crystal	space group	system	theory	magnetization M [Bohr magnetons per atom]
UIr3B2	P6/mmm	+1% axial strain in the [0001] direction	PBEsol+SOC	0.3
NdZnAl	P-62m	-	r2SCAN	1.2
MgBeMn2Te4	Cm	+4.5% uniaxial strain along [010]	r2SCAN	0.0
Eu2MgZnAl6	C222	+1.5% (100) biaxial strain	PBEsol	1.4
Na2PdNiO4	P2/m	magnetic ordering: 120° spiral	PBEsol	0.0
AlVO3	C2/m	parallel magnetic moments	vdW-DF2	0.4
Ti2VSe6	C2/m	-	optB88-vdW	0.1
MnCu5	Cmmm	lattice parameters set to MnNi5 values	PBEsol	0.6
C14H24N2NiO15P4	C2/c	+2% (001) biaxial strain	optB86b-vdW+U	0.0
Co2PtNiSi4	Amm2	-	WC	0.1
Mn3FePb2F12	C2	-	PBE0	1.1
CrGaB2O6	R-3	magnetic ordering: 120° spiral	LDA	0.0